Within PET-MAD-S 1.6 (machine-learned potential), a neutral Hf vacancy in HfNb2TiSi4 (space group R3m, rhombohedral) (32-atom supercell, referenced to the pure elements) is found to have a defect formation enthalpy ΔHf of 3.2 eV.
Within LAK, a S-for-N substitution (site 4 of 4) in tin nitride (Sn3N4) (space group P31c, trigonal) (substituted fraction x = 1/16) (remark: doubtful: it includes the strain energy of another functional's geometry) is found to have a substitution energy E_sub of 0.0 eV.
Within DFT-PBE, a free-standing 2D crystal of Hf2TiSnS8 (space group Pm, monoclinic) (layer number N = 1) (remark: doubtful: it includes the strain energy of another functional's geometry) is found to have a heat of formation of -1.2 eV atom⁻¹.
Within DFT-PBE, Ti2N2O (space group Cc, monoclinic) is found to have an elastic-constant Debye temperature TD of 697.4 K.
A neutral Se vacancy (site 2 of 5) in TeSe5 (space group P1, triclinic) (30-atom cell, Te-rich growth conditions) was studied in MACE-MPA-0 (machine-learned potential) (remark: doubtful: it relaxed to a cell whose proportions differ from the given one's by over 8%), where its defect formation enthalpy ΔHf equals 0.7 eV.
Experimentally, CsCl (Pm-3m) has a formation enthalpy of -2.27 eV/atom (298 K). rock-salt CsCl (space group Fm-3m) was studied in r2SCAN+D3(BJ) (remark: doubtful: it includes the strain energy of another functional's geometry), where its heat of formation equals -2.3 eV atom⁻¹.
Lu2Sc2AsP3 (space group I4/mmm, tetragonal) was studied in PET-MAD-S 1.6 (machine-learned potential), where its bulk modulus B0 equals 94 GPa.
Within DFT-PBE, a neutral Ir vacancy (14-fold site) in Mg2Ir4GaSb (space group R-3m, rhombohedral) (simulation box of 32 atoms) is found to have an average outward relaxation of the first-neighbor shell around the defect of -0.043 angstrom and a maximum host-atom displacement of 0.118 angstrom.
Within vdW-DF-cx, a Ga-for-W substitution (next to 3 S and 3 Te) in WMoS3Te (space group P3m1, trigonal) (substituted fraction x = 1/6) (remark: doubtful: it includes the strain energy of another functional's geometry) is found to have a substitution energy E_sub of 2.9 eV.
Experiment gives BaO2 (I4/mmm) a = 5.351 Å (tetragonal). Within DFT-PBEsol, tetragonal BaO2 (space group I4/mmm) is found to have a unit-cell parameter a of 3.791 angstrom.
Within DFT-PBE, a Be-for-P substitution in a sheet of MnPTe3 (substituted fraction x = 1/6) is found to have a substitution energy E_sub of -1.3 eV.
Ni2CuSn (100) (space group Ama2, orthorhombic) (film thickness 4.2 Å) was studied in DFT-PBEsol, where its surface energy σ equals 1.4 J/m2.